First-principles data

Compound, Symmetry, System, Method, N↑ − N↓ in the atom's Voronoi cell [electrons], Integrated d spin density inside the atomic PAW sphere [electrons]
monoclinic HfO2, P2_1/c, "(Si_Hf + Sn_Hf) complex, charge +1, spin 1/2, about C1 symmetry, nucleus: Hf with 7 O at 2.02 to 2.28 Å, 2.15 Å from the atom with the most spin", hybrid DFT (HSE06), -0.004, -0.005